{"compound": "SiC", "system": "Ga migration by the interstitial mechanism, 3C, charge +3", "method": "RPA+ on r²SCAN's orbitals", "remark": "this method missed its lab check", "migration barrier (in all three dimensions) [eV]": 2.66}